gaseous CH2CNCCH (p = 10 Pa, p(N2) = 100 Pa) was studied in unimolecular rate theory on CCSD(T)//PBE0-D3(BJ) (remark: the same calculation in ωB97M-V missed its lab check on main-group rates; faster routes may be missing), where its upper-limit log10 k_tot (k_tot in s⁻¹), single-step unimolecular dissociation, all channels, 100 °C equals -29.0, its upper-limit log10 k_tot (k_tot in s⁻¹), single-step unimolecular dissociation, all channels, 200 °C equals -19.1, its upper-limit log10 k_tot (k_tot in s⁻¹), single-step unimolecular dissociation, all channels, 300 °C equals -12.8, its upper-limit log10 k_tot (k_tot in s⁻¹), single-step unimolecular dissociation, all channels, 400 °C equals -8.5 and its T at which k_uni,max = 0.01 s⁻¹ (upper bound, all one-step unimolecular decomposition channels) equals 660 °C.